{"formula": "bare Ru(0001) slab", "case": "tricarbonyl(trimethylenemethane)ruthenium adsorbed on a full inhibitor layer of phenol (bound by phenol → C6H5O* + ½ H2; 2.5 per nm²), less one molecule per cell,, in-plane cell area 1.57 nm²", "xc": "transition-state theory on rev-vdW-DF2//r2SCAN+rVV10", "remark": "not checked against measurements; with estimated vibrations", "activation energy of non-dissociative desorption at 250 °C (Arrhenius) [eV]": 3.46, "common logarithm of k_des in s⁻¹ for the molecularly adsorbed species leaving intact at 150 °C": -23.1, "common logarithm of k_des in s⁻¹ for the molecularly adsorbed species leaving intact at 250 °C": -15.2, "common logarithm of k_des in s⁻¹ for the molecularly adsorbed species leaving intact at 350 °C": -9.8}
{"formula": "OH-terminated amorphous HfO₂ (6.7 OH nm⁻²)", "case": "MoO2Cl2 adsorbed on a full inhibitor layer of bis(dimethylamino)dimethylsilane (bound by SiMe2(NMe2)2 + H* → SiC4H12N* + C2H7N; 1.7 per nm²), in-plane cell area 1.19 nm²", "xc": "transition-state theory on r2SCAN+rVV10", "remark": "not checked against measurements; one patch of a glass that a learned potential made; with estimated vibrations", "activation energy of non-dissociative desorption at 400 °C (Arrhenius) [eV]": 1.63, "log10 of the pre-exponential factor for molecular desorption in s⁻¹ at 400 °C": 17.9, "common logarithm of k_des in s⁻¹ for the molecularly adsorbed species leaving intact at 250 °C": 2.2, "common logarithm of k_des in s⁻¹ for the molecularly adsorbed species leaving intact at 400 °C": 5.8, "common logarithm of k_des in s⁻¹ for the molecularly adsorbed species leaving intact at 550 °C": 8.0}
{"formula": "clean TiN(100)", "case": "tricarbonyl(trimethylenemethane)ruthenium adsorbed on a full inhibitor layer of 1,3-diisopropylimidazol-2-ylidene (bound by IiPr → C9H15N2* + ½ H2; 1.7 per nm²), less one molecule per cell,, in-plane cell area 1.78 nm²", "xc": "transition-state theory on optB88-vdW//r2SCAN+rVV10", "remark": "not checked against measurements; with estimated vibrations", "activation energy of non-dissociative desorption at 250 °C (Arrhenius) [eV]": 1.36, "common logarithm of k_des in s⁻¹ for the molecularly adsorbed species leaving intact at 150 °C": 3.5, "common logarithm of k_des in s⁻¹ for the molecularly adsorbed species leaving intact at 250 °C": 6.6, "common logarithm of k_des in s⁻¹ for the molecularly adsorbed species leaving intact at 350 °C": 8.7}
{"formula": "bare W(110) slab", "case": "ZrCl4 adsorbed on a full inhibitor layer of aniline (bound by aniline → C6H6N* + ½ H2; 2.7 per nm²), less one molecule per cell,, in-plane cell area 1.48 nm²", "xc": "transition-state theory on optB88-vdW//r2SCAN+rVV10", "remark": "not checked against measurements; with estimated vibrations", "activation energy of non-dissociative desorption at 250 °C (Arrhenius) [eV]": 2.62, "common logarithm of k_des in s⁻¹ for the molecularly adsorbed species leaving intact at 150 °C": -13.6, "common logarithm of k_des in s⁻¹ for the molecularly adsorbed species leaving intact at 250 °C": -7.6, "common logarithm of k_des in s⁻¹ for the molecularly adsorbed species leaving intact at 350 °C": -3.5}